Computed values

With r²SCAN, we obtain for a Zn atom (bonded to 2 O and 2 H; to 4 O without the defect; 1.64 Å from the defect) at an O vacancy holding two H (charge 0; as two H on metals; the missing O was bonded to 1 Ga and 3 Zn; nearest metals Zn at 1.6 Å, Ga at 1.9 Å, Zn at 1.9 Å, Zn at 3.0 Å and Zn at 3.2 Å) in amorphous Ga-Zn mixed oxide with a molar Ga-to-Zn ratio of 1:2 (remark: such values missed their lab check; a learned potential made the glass) a ⁶⁷Zn NQCC (C_Q) of -18.4 MHz and a quadrupole asymmetry parameter η of 0.57. Calculations on a Zn atom (bonded to 4 O; to 5 O without the defect; 2.27 Å from the defect) at an O vacancy (charge 0; the missing O was bonded to 1 In and 2 Zn; nearest metals Zn at 1.9 Å, In at 1.9 Å, Zn at 2.3 Å, Ga at 2.8 Å and Ga at 3.0 Å) in amorphous InGaZnO4 with HSE06 on r2SCAN geometries (remark: such values missed their lab check; a learned potential made the glass) yield a ⁶⁷Zn NQCC (C_Q) of -15.5 MHz. With LAK on r2SCAN geometries, we obtain for a Zn atom (bonded to 5 O; to 4 O without the defect; 2.59 Å from the defect) at interstitial H (charge -1; as a hydroxyl; nearest metals Zn at 2.5 Å, In at 2.5 Å, Zn at 2.6 Å, Zn at 2.6 Å and In at 2.7 Å) in amorphous 1:1:4 indium-gallium-zinc oxide (remark: such values missed their lab check; a learned potential made the glass; it may ionize in a larger cell; metals trap two of the electrons, and in HSE06 such forms are almost never as stable as charge +1; includes a lasting rearrangement of the glass) a ⁶⁷Zn NQCC (C_Q) of 22.6 MHz. Calculations on a Zn atom (bonded to 3 O; to 4 O without the defect; 1.53 Å from the defect) at an O vacancy holding one H (charge -1; as H on metal; the missing O was bonded to 2 Ga and 1 Zn; nearest metals Ga at 1.4 Å, Zn at 1.5 Å, Ga at 2.1 Å, Zn at 3.1 Å and Ga at 3.3 Å) in amorphous Ga-Zn mixed oxide with a molar Ga-to-Zn ratio of 2:1 with r²SCAN (remark: such values missed their lab check; a learned potential made the glass; metals trap two of the electrons, and in HSE06 such forms are almost never as stable as charge +1) yield a ⁶⁷Zn NQCC (C_Q) of 15.4 MHz and a quadrupole asymmetry parameter η of 0.52.